formula & space group & method & result \\
\hline
rhombohedral SrUO4 & - & HISS & computed smallest valence-to-conduction band gap at the same k-point 4.808 eV \\
Nb2W5Mo5 & C2/m & MS-PBEl & near-Fermi-level density of states (DOS, window half-width ≈ 0.4 eV) 0.473 states/eV per atom \\